Computed values

[hybrid DFT (HSE06)] bismuth chloride, sheet: ionization potential = 8.50 eV
[DFT (LDA)] ordered PbSi₂As₁.₅P₁.₅, sheet (remark: doubtful): ionization potential = 5.30 eV
[DFT (r2SCAN)] Ge2SeTe, sheet, +0.5% biaxial strain in its plane: ionization potential = 4.39 eV
[DFT-PBEsol] Pt₃TeS₂Se₃, sheet, under an in-plane biaxial strain of +1%: ionization potential = 5.69 eV